Calculated properties

When the neutral indium self-interstitial in Mg2HfIn (space group P4/mmm, no. 123) (supercell size: 32 atoms) is calculated with PBEsol, the DOS within ~0.4 eV of E_F is 0.392 states/eV per atom.
When CuAu3In8 (space group P422) is calculated with r²SCAN+SOC, the DOS within ~0.4 eV of E_F is 0.332 states/eV per atom.